Computed values

Within HSEsol, a (100)-oriented film of Fe3Ir8 (approx. thickness: 8 Å, orientation: {510} (parent cubic basis), substitution: Rh for outermost Ir) is found to have a magnetization M of 1.1 μB per atom. Within rVV10, a two-dimensional structure of MnTe2 (space group #164) (2-layer-thick film) is found to have a magnetization M of 1.0 μB per atom. Within rVV10, the (110) surface of USb (space group Pm-3m) (7.8 Å film) is found to have a magnetization M of 1.5 μB per atom. Within PBEsol, the (10-11) surface of Mn2Fe4Ni (space group R-3m) (10.5 Å film) (remark: doubtful) is found to have a magnetization M of 0.2 μB per atom.